Calculated properties

orthorhombic ordered W0.75Mo0.25S2 (Imm2), (010) plane strained biaxially by +1% by DFT-PBE (remark: doubtful) => average electron effective mass 0.59 m0
orthorhombic Ga2B2N3As (Pmm2), at 2 GPa by DFT-r2SCAN => average electron effective mass 0.33 m0